Simulation summary

crystal  symmetry  method  magnetic moment [μ_B/atom]
monoclinic TlBi(IO3)4  Cc  r2SCAN+rVV10  0.00
cubic Sc3CdN (scandium cadmium nitride)  Pm-3m  r2SCAN+rVV10  0.00